Formula	Symmetry	System	Functional	Remark	Electron band mass [m_0]
scheelite-type lutetium orthovanadate	I4_1/a, No. 88	+1.6% biaxial strain in the (001) plane, other dimensions held	r2SCAN meta-GGA	-	2.26
C22H2F10O2Se3	P-1, No. 2	-	MS1	doubtful	6.38
NaGeBiTe3	P3m1	+2% uniaxial strain along [0001], other dimensions held	r2SCAN meta-GGA	-	0.19
bismuth selenoiodide (BiSeI)	P2_1/m, No. 11	+1% biaxial strain in the (100) plane, other dimensions held	DFT-LDA	-	0.22
Al4ZrGeO10	Amm2, No. 38	-	TASK	-	0.82
cotunnite hafnium oxide	Pnma, No. 62	+3% biaxial strain in the (001) plane, other dimensions held	GGA-PBEsol	-	0.97
Cd2Hf3O8	C2/m, No. 12	-	r2SCAN meta-GGA	-	0.42
BAlN2	Pca2_1, No. 29	+1.5% biaxial strain in the (001) plane	DFT-LDA	-	0.64